| crystal | space group | system | theory | remark | formation energy [eV] |
|---|---|---|---|---|---|
| TiPd6In | P4/mmm | neutral point defect In_Ti, 32-atom cell, from the pure elements | rMS-RPBEl | doubtful: it includes the strain energy of another functional's geometry | 1.4 |
| K2NaRhH6 | P-3m1 | neutral point defect K_i, 30-atom cell, from the pure elements | SevenNet-l3i5 (machine-learned potential) | - | 0.7 |